Simulation summary

| Formula | Space group | Case | Functional | Remark | Result |
|---|---|---|---|---|---|
| tetragonal Na2Au2TeSe | P4mm | at 1.5 GPa | PET-MAD-S 1.6 (machine-learned potential) | without LO-TO splitting | highest-frequency Γ mode without LO–TO splitting 178 cm-1 |
| InAlSb2 | R3m | - | PET-MAD-S 1.6 (machine-learned potential) | without LO-TO splitting | highest-frequency Γ mode without LO–TO splitting 308 cm-1 |
| CdHgZn3S5 | R3m | -1.6% biaxial strain in the (0001) plane | WC | - | average electron effective mass 0.12 mₑ |
| trigonal In2GaAlP4 | P3m1 | P3m1-ordered, unlike-pair fraction 20% | GFN1-xTB (tight binding) | - | volume 24 Å³/atom |